Simulation summary

[LAK on r²SCAN geometries] amorphous InGaZnO4 of low density (5.53 g/cm³), O atom (bonded to 1 In, 1 Ga and 2 Zn; 2.72 Å from the defect) at interstitial H (charge +1; as a hydroxyl; nearest metals In at 2.6 Å, In at 2.7 Å, Zn at 2.8 Å, Zn at 3.0 Å and In at 3.1 Å) (remark: such values missed their lab check; a learned potential made the glass; the sign means little, as η is near 1): oxygen-17 quadrupolar coupling C_Q = -1.62 MHz
[ωB97X-D3(BJ)] reactant complex of the gas-phase ligand exchange Ru(C2H5)Cp(CO)2 + AlH3 → RuHCp(CO)2 + AlH2(C2H5), singlet: Al–C distance (bond formed in the reaction) = 5.30 Å, Al-C MBO (bond formed on reaction) = 0.00
[RPBE-D3//r²SCAN+rVV10] HfCl4 adsorbed on fluorinated α-Al2O3(0001), with 5.1 terminal F and 5.1 bridging F per nm², coverage 0.73 per nm², intact (remark: not checked against measurements): binding energy to the surface (negative if bound) = -0.73 eV
[r²SCAN+rVV10] Si0.5Ge0.5(100)-(2×1), with one F on each dimer atom, etch step (*Si)SiF3 → *SiF + SiF2(g) (SiF2 leaving; once the site has reacted with 2 F2), at the Si that starts bonded to F at 1.56, F at 1.58, F at 1.59 and Si at 2.34 Å, whose 1.59 Å bond breaks, whose 2.34 Å bond breaks, 1.22 nm² cell (remark: its k-points omit Γ, so the gap may be too wide; may include the relief of strain in an etched pit; one random arrangement of the alloy): theoretical electronic band gap of the thin slab model at the end of the step, including surface states, with any evolved gas removed = 1.63 eV
[PBE0-D3(BJ)//ωB97X-D3(BJ)] gas-phase EI fragmentation pathway Sb(NH2)2 + e⁻ → [Sb(NH2)]⁺ + NH2 + 2e⁻ (remark: not checked against measurements): minimum energy thermochemically required for the reaction at 0 K = 9.92 eV
[HSE06 (partly with r²SCAN force constants) + T-matrix and Boltzmann transport] zinc-blende AsB, Ru on the B site, charge +1, no free-carrier scattering (remark: the same calculation in r2SCAN missed its lab check on dopants that give free carriers; from a small supercell, whose images affect the defect strongly): lattice contribution to the thermal conductivity at 300 K with 1 × 10¹⁷ defects per cm³ = 1590 W/mK, lattice thermal conductivity (LTC) with 1 × 10^18 defects/cm^3 at T = 300 K = 1340 W/mK, lattice thermal conductivity κl (300 K, 1e19 defects/cm³) = 607 W/mK, kph (300 K, defect conc. 1e20 cm⁻³) = 159 W/mK, κL at 300 K with 1 × 10²¹ defects/cm³ = 48.3 W/mK
[ωB97M-V//ωB97X-D3(BJ)] gaseous IrFCl⁻, anion of: chlorofluoroiridium: lowest-energy spin multiplicity = 3
[r²SCAN+rVV10] (101) surface of α-cristobalite SiO2 with 4.9 Q³ silanols/nm², band of the O-H stretch of weakly hydrogen-bonded OH bonded to Si (the higher in wavenumber of 2 such; 2 modes per cell) at the reacting site after the step O-H* + HfCl4 → O-HfCl3* + HCl, 1.6 nm² cell (remark: the product may have lower forms): average length of the stretching bonds = 0.963 Å, bond-parallel Cartesian force constant k∥ between the two bonded atoms = 49.1 eV/Å², hydrogen-bond length from H to Cl or O = 2.54 Å
[transition-state theory with Eckart tunneling on PBE0-D3(BJ)//ωB97X-D3(BJ)] the gas-phase silylation MoOCl4 + Si2Cl6 → MoO(SiCl3)Cl3 + SiCl4 (remark: not checked against measurements): log10 of the bimolecular rate constant in cm³/(molecule·s) at 100 °C (high-pressure limit) = -41.4, log10 of the bimolecular rate constant in cm³/(molecule·s) at 200 °C (high-pressure limit) = -36.0, log10 of the bimolecular rate constant in cm³/(molecule·s) at 300 °C (high-pressure limit) = -32.4, log10 of the bimolecular rate constant in cm³/(molecule·s) at 400 °C (high-pressure limit) = -29.9
[r²SCAN+rVV10//rev-vdW-DF2] SiH/Mo5Si3(110) adlayer system with Si termination, 1.01 nm² cell (remark: not checked against measurements; at best metastable in rev-vdW-DF2): mean reaction energy per adsorbate for forming the adlayer from SiH4(g) and H2(g), at 17.9 nm⁻² = 0.27 eV
[ωB97X-D3(BJ)] the transition state of the gas-phase ligand exchange SiHCl3 + AlH3 → SiH2Cl2 + AlH2Cl, singlet path: forming Al–Cl bond length = 2.42 Å, Mayer bond order of the developing aluminum–chlorine bond = 0.42
[LAK ΔSCF on r²SCAN geometries] amorphous Al2O3 between Ru(0001) electrodes, Al atom (bonded to 3 O at 1.74 to 1.86 Å and 3 Ru at 2.60 to 2.73 Å; 2.1 Å into the amorphous Al2O3 from the electrode's outer plane) in a stack (remark: atoms' shifts narrowly missed their lab check; one small model of the interface; the stack has a lower, rebuilt form; the oxide's binding energies are probably too high): Al 2p XPS peak position in binding energy (EF = 0, calibrated to one measured peak) = 73.33 eV
[r2SCAN] Rh (Fm-3m), freestanding 1.21-nm-diameter nanowire oriented along the [100] direction, 32 atoms per repeat, 300 K, current along the wire (remark: not checked against measurements; magnetic here, unlike the bulk, perhaps spuriously; functionals differ widely on its moments): ballistic conductance = 13.3 G₀, Sharvin conductance per unit cross section GSh/A = 0.889 ×10¹⁵ S/m², ballistic conductance per unit area normalised by its bulk value = 0.374, ratio of electrical conductivity to that of the bulk for a common constant relaxation time = 0.144, percentage of ballistic conductance carried by majority-spin electrons = 54 %
[transition-state theory on optB88-vdW//r²SCAN+rVV10] TiN(100) (clean surface), reaction C3H9Si* + H2 → C3H10Si + H* at a full inhibitor layer of chlorotrimethylsilane (bound by SiMe3Cl → SiC3H9* + Cl*; 2.2 per nm²), 1.78 nm² cell, gas at 10 Pa (remark: r2SCAN+rVV10 missed its lab check on layers' densities and losses): log10(k_rev/s⁻¹) at 250 °C = 4.3, Arrhenius activation energy for desorption of the gaseous product at 250 °C = 0.89 eV, log10[k_des(product) (s⁻¹)] at 250 °C = 8.6, log10 of the reactive sticking coefficient at 250 °C = -9.5
[HSE06] 2H-AlN, Al-on-N antisite, charge +3, spin 1/2, about C1 symmetry, nucleus: Al with 3 N at 1.79 to 1.94 Å and 1 Al at 2.31 Å, 2.31 Å from the atom with the most spin (remark: this charge is never the stable one; the isotropic part lacks core polarization): principal ²⁷Al hyperfine coupling of smallest magnitude = 87.7 MHz, intermediate-magnitude principal component of A(²⁷Al) = 88.8 MHz, principal ²⁷Al hyperfine coupling of largest magnitude = 157 MHz
[rev-vdW-DF2] CCCC on the mixed aluminum/scandium-terminated Al3Sc (111) surface: total net Bader charge summed over the adsorbate atoms = -3.17 e, work function shift on adsorption at 1 adsorbate per 1.16 nm² = 0.24 eV, highest harmonic vibrational frequency of the adsorbate = 1763 cm-1
[LAK] Al-substituted N site in an a-SiO2 stack with TiN(001) electrodes on both sides and 1.7 more O per square nanometre, 2.0 Å from the electrode's outer plane at interface 1, at a site bonded to 5 Ti, 8.6×10¹³ per cm² (remark: one site in one model; the defect moves or rebonds away from this site; only its sign was checked against measurements): ΔSBH for electrons (positive = increase in effective work function) = -0.31 eV
[ωB97M-V//ωB97X-D3(BJ)] gaseous GeCl3(NHtBu), name: (tert-butylamino)trichlorogermane (remark: the ion is at best metastable): energy of the optimised cation relative to the vertically ionised molecule = -0.62 eV
[HSE06-D3//r²SCAN+rVV10] butanal adsorbed on bare α-MoO3(010), coverage 0.77 per nm², intact: binding energy to the surface (negative if bound) = -0.40 eV
[LDA] antipolar orthorhombic (Pbca) ZrO2 with Ge on 6.25% of the cation sites, with the dopants filling adjacent cation planes in turn, normal to the polar phase's c axis, stress-free, Zr30Ge2O64 cell (remark: not checked against measurements): smallest of the three pseudocubic lattice parameters = 4.971 Å, median of the three pseudocubic lattice parameters = 5.017 Å, largest pseudocubic lattice parameter = 5.188 Å
[optB88-vdW//r²SCAN+rVV10] pristine C54-TiSi2(001), inhibitor layer of aniline (bound by aniline → C6H6N* + H*), 1.57 nm² cell (remark: r2SCAN+rVV10 missed its lab check on layers' densities and losses; the full layer is bonded otherwise than a lone molecule; the slab has a lower form): saturation coverage, until sites run out or further molecules gain over 1.0 eV less than the first = 5.1 molecules per nm²
[r²SCAN+rVV10] •N≡Ga3 center near the Si3N4 interface with polar Al0.25Ga0.75N surfaces, 0.9 Å into the Al0.25Ga0.75N from interface 2, the N face, (000-1), of Al0.25Ga0.75N against Si3N4, total charge 0, reaction: N-H + H′2 → N-H′ + HH′ (remark: one path at one site in one model; an end point may not be fully relaxed; the path dips below its end; not checked against measurements): energy difference between final and initial states, E_f − Ei = 0.00 eV
[r²SCAN+rVV10] amorphous Si3N4 with 4.3 F and 4.3 NH per nm², band of the Si-F stretch of F bonded to Si (the lower in wavenumber of 2 such; 4 modes per cell), 1.2 nm² cell (remark: one small patch, and a learned potential made the glass): average length of the stretching bonds = 1.597 Å, bond-parallel Cartesian force constant k∥ between the two bonded atoms = 28.3 eV/Å²
[PBEsol on HSE06 geometries] bixbyite In2O3 (Ia-3), C on O's site next to a vacancy of O, charge +1, spin 1/2, about C1 symmetry, nucleus: In with 5 O at 2.18 to 2.26 Å and 1 C at 2.21 Å, 2.21 Å from the atom with the most spin (remark: this charge is never the stable one; the isotropic part lacks core polarization): A_iso(¹¹⁵In) = -55.6 MHz, ¹¹⁵In dipolar hyperfine coupling T (A∥ = A_iso + 2T) = 7.90 MHz
[r2SCAN] N dangling bond (backed by three Ga) with O in place of the N near the interface of Al2O3 on GaN(0001), 1.2 Å into the GaN from interface 2, the N face, (000-1), of GaN against Al2O3 (remark: one site in one model; shallow levels aren't counted): charge state stable throughout the band gap of GaN = 0.00 e
[r2SCAN] In-Ga-Zn oxide (amorphous, 1:3:2 metal atomic ratio), O atom (bonded to 1 In, 1 Ga and 1 Zn; 2.84 Å from the defect) at interstitial H (charge +1; as a hydroxyl; nearest metals Zn at 2.4 Å, Zn at 2.5 Å, In at 2.6 Å, Zn at 2.7 Å and Zn at 3.0 Å) (remark: not checked against measurements; a learned potential made the glass; without the cell's charged background, about 0.2 eV higher per unit of positive charge; with the core hole its sign may differ): initial-state oxygen 1s core-electron binding energy minus its mean value in the film without defects = -0.24 eV, defect-induced initial-state shift in the O 1s binding energy of the same atom = 0.13 eV
[scalar-relativistic r²SCAN] an isolated pair of neutral Ne and Ir atoms, lowest electronic state found: highest occupied one-electron energy level at an internuclear separation of 2 Å = -5.28 eV, highest occupied one-electron energy level at an internuclear separation of 2.2 Å = -5.23 eV, highest occupied one-electron energy level at an internuclear separation of 2.4 Å = -5.22 eV, highest occupied one-electron energy level at an internuclear separation of 2.6 Å = -5.21 eV, highest occupied one-electron energy level at an internuclear separation of 2.8 Å = -5.21 eV
[scalar-relativistic r²SCAN] free pair of neutral oxygen and gold atoms, lowest electronic state found, relative to the separate atoms (remark: not checked against measurements): V(r = 1.8 Å) = -2.588 eV
[DD-RSH-CAM] hexagonal BN, Be on the B site (remark: a lower state may be missing; this method missed its lab check): (0/+) donor level above the valence band = 0.39 eV, (0/+) donor level below the conduction band = 6.34 eV, (-/0) acceptor level above the valence band = 1.49 eV, (-/0) acceptor level below the conduction band = 5.24 eV; vs observed: BN (cubic (zincblende), F-43m): defect level above the valence band 0.23 eV (single crystal, for Be, acceptor, activation energy from electrical properties); BN (cubic, F-43m): defect level above the valence band 0.23 eV (single crystal, for Be, 298 to 873 K, acceptor, activation energy from resistance slope, resistance vs temperature)
[LAK on r²SCAN geometries] Ga-Zn-O in the amorphous phase (Ga:Zn at. ratio 1:2), O atom (neighbours Zn at 1.91 Å (which has 4 O), Zn at 2.01 Å (3 O), Zn at 2.05 Å (4 O), Zn at 2.19 Å (4 O); 3.65 Å from the defect) at an O vacancy holding one H (charge 0; as H on metal; the missing O was bonded to 2 Ga and 2 Zn; nearest metals Ga at 1.8 Å, Zn at 2.6 Å, Zn at 2.8 Å, Zn at 3.3 Å and Ga at 3.4 Å) (remark: not checked against measurements; a learned potential made the glass; this form is never the stable one in HSE06): isotropic component of the ¹⁷O hyperfine tensor = -47.8 MHz, principal value of A(¹⁷O) with the smallest magnitude = -35.1 MHz, ¹⁷O hyperfine tensor eigenvalue of second-largest magnitude = -35.3 MHz, largest-magnitude principal component of the oxygen-17 hyperfine interaction = -73.0 MHz
[PBEsol] Mg-doped monoclinic ZrO2 (P21/c) with Mg on 3.12% of cation sites and charge-compensating vacancies on 1.56% of O sites, clamped to the polar phase's (111) plane at 0% biaxial strain, in its own lowest orientation, one quasi-random Zr31MgO63 cell (remark: not checked against measurements; the monoclinic phase is strongly distorted): ⟨ε^S⟩, static relative permittivity = 26.6, static permittivity normal to the film at fixed strain, with its long axis at about 55° to the film's normal, its twofold axis at about 55° to the film's normal and the normal within its acute angle = 24.1, mean high-frequency relative permittivity = 5.22, lowest principal clamped static permittivity ε^S = 18.2, median principal value of the static relative permittivity tensor, constant strain = 25.3, largest principal static relative permittivity ε^S = 36.4
[transition-state theory on HSE06-D3(BJ)//r²SCAN+rVV10] amorphous HfO2 with 6.7 OH per nm², tetrakis(dimethylamido)hafnium adsorbed on a full inhibitor layer of ethanethiol (bound by EtSH + OH* → C2H5S* + H2O; 3.3 per nm²), 1.19 nm² cell, gas at 10 Pa (remark: not checked against measurements; one patch of a glass that a learned potential made; with estimated vibrations): log10 θeq of the intact molecule at 250 °C, neglecting reactions = -13.6